Calculated properties

crystal; symmetry; system; theory; result
rhombohedral aluminum oxide (11-20); #148; 9.6 Å thin film; PBEsol; "mean distance to the nearest neighbour 1.816 Å; distance between the film's outermost nuclei 9.096 Å; shortest distance between two atoms 1.711 Å"
orthorhombic AgCu2Sn (1 0 0); #31; 8.9 Å thin film; PBEsol; "mean distance to the nearest neighbour 2.655 Å; distance between the film's outermost nuclei 6.927 Å; shortest distance between two atoms 2.597 Å"
orthorhombic S4SnZr (1 1 0); #74; 10.2 Å thin film; LDA; "mean distance to the nearest neighbour 2.438 Å; distance between the film's outermost nuclei 8.570 Å; shortest distance between two atoms 2.387 Å"
trigonal ordered Ga0.5Al0.5Sb (11-20); #156; 4.4 Å thin film; PBE; "mean distance to the nearest neighbour 2.642 Å; distance between the film's outermost nuclei 2.767 Å; shortest distance between two atoms 2.635 Å"
orthorhombic ordered W0.5Mo0.5O3; #31; two-dimensional structure, number of layers: 3; rVV10; "mean distance to the nearest neighbour 1.791 Å; height between the outermost atoms 20.71 Å; mean spacing of the layers 7.149 Å"
monoclinic SSeSn; #11; two-dimensional structure, 1L nanosheet; PBE+D3(BJ); "mean distance to the nearest neighbour 2.627 Å; height between the outermost atoms 3.244 Å; lattice constant a 3.742 Å; lattice constant b 6.465 Å"
C40 niobium disilicide (0001); #180; 8.8 Å thin film; PBEsol; "mean distance to the nearest neighbour 2.564 Å; distance between the film's outermost nuclei 6.602 Å; shortest distance between two atoms 2.541 Å"
orthorhombic titanium monosilicide (0 1 0); #65; 6.3 Å thin film; PBE; "mean distance to the nearest neighbour 2.633 Å; distance between the film's outermost nuclei 4.188 Å; shortest distance between two atoms 2.632 Å"
K2PbPCl; Cmmm; (100) surface, 6.5 Å film; r²SCAN; "mean distance to the nearest neighbour 2.983 Å; distance between the film's outermost nuclei 5.140 Å; shortest distance between two atoms 2.611 Å"
In2NP; R3m; (11-20) surface, 3.8 Å film; PBEsol; "mean distance to the nearest neighbour 2.176 Å; distance between the film's outermost nuclei 2.914 Å; shortest distance between two atoms 2.066 Å"
orthorhombic HfN3Zr2 (0 0 1); #71; 14.4 Å thin film; PBEsol; "mean distance to the nearest neighbour 2.206 Å; distance between the film's outermost nuclei 12.61 Å; shortest distance between two atoms 2.139 Å"
trigonal Al2InP3 (11-20); #156; 4.0 Å thin film; r²SCAN; "mean distance to the nearest neighbour 2.321 Å; distance between the film's outermost nuclei 2.670 Å; shortest distance between two atoms 2.280 Å"